First-principles data

Formula & Space group & Case & experiment & Method & Remark & Result \\
\hline
monoclinic NbHfO4 & P2_1/c & - & - & LDA & doubtful & density of states within about 0.4 eV of the Fermi level 0.506 states/eV per atom \\
MoHf2C3 & P63mc & +4.5% uniaxial strain along [11-20], other dimensions held & - & PBE & - & density of states within about 0.4 eV of the Fermi level 0.663 states/eV per atom \\
orthorhombic NbV2TiO8 & Pmmm & - & - & AM05+U & - & density of states within about 0.4 eV of the Fermi level 0.206 states/eV per atom; spin polarisation near the Fermi level 75.81 %; largest spin moment on one atom 1.431 μB \\
monoclinic AlIn2AsSb2 & C2/m & - & - & PBE & - & density of states within about 0.4 eV of the Fermi level 0.349 states/eV per atom \\
Mn3AgN & P-4m2 & - & Mn3AgN (Pm-3m): ordered moment = 3.1 μB (for Mn) & PBE & - & density of states within about 0.4 eV of the Fermi level 0.788 states/eV per atom; largest spin moment on one atom 3.198 μB \\
simple cubic elemental tin & - & - & - & PBEsol & doubtful & density of states within about 0.4 eV of the Fermi level 0.557 states/eV per atom \\
tetragonal In8Te3Se2S3 & P4mm & - & - & PBE & - & density of states within about 0.4 eV of the Fermi level 0.453 states/eV per atom \\
trigonal Re2BiCsO8 & P-3m1 & (0001) biaxial strain, ε = +3% & - & r²SCAN & - & density of states within about 0.4 eV of the Fermi level 0.523 states/eV per atom; mean in-plane stress, positive in tension 1.437 GPa \\